Ru2NiAl2 (I4mm), neutral antisite Ni on the Al sublattice (14-fold site), 25-atom cell by LDA -> N(E) within ~0.4 eV of EF 1.093 states/eV per atom
Y6C3Se2 (C2/m), neutral B interstitial defect, 33-atom cell by HSE06 -> N(E) within ~0.4 eV of EF 0.319 states/eV per atom
Pt2Sn3(11-20) slab (R-3c), 10.2 Å film by PBEsol -> surface energy σ 1.05 J m⁻²
Fe5Ge(11-20) slab (P-3m1), 4.0 Å film by SOGGA -> calculated bandgap 0.00 eV
PtNb2S4Se2 (C2/m) by r2SCAN+D3(BJ) -> cell parameter a 12.17 Å, length of lattice vector b 3.307 Å, cell parameter along the c axis 9.932 Å, crystallographic density Dx 6.115 g cm⁻³, mean nearest-neighbor separation 2.424 Å, ∠(a, c) of the conventional cell 115.0 degrees
orthorhombic PtSi (Pnma), Mg substituting for Pt, 1 in 16 by r2SCAN-L -> N(E) within ~0.4 eV of EF 0.266 states/eV per atom
MoAlN2 (P3m1) by PBEsol -> N(E) within ~0.4 eV of EF 0.616 states/eV per atom
Zr6BiSb (Pm-3) by rVV10 -> N(E) within ~0.4 eV of EF 1.336 states/eV per atom
fluorite-type PtSn2 by HSE06 -> N(E) within ~0.4 eV of EF 0.291 states/eV per atom
BaPtAl2(11-20) slab (R3m), 4.4 Å film by rMS-RPBEl -> work function 2.93 eV
ScCoPdZn (F-43m), neutral O interstitial defect, 32-atom cell, from the pure elements by HSE06 (remark: doubtful: it includes the strain energy of another functional's geometry) -> energy of formation -1.81 eV
YB (Cmcm), (100) surface, 5.3 Å film by LDA -> N(E) within ~0.2 eV of EF 0.787 states/eV per atom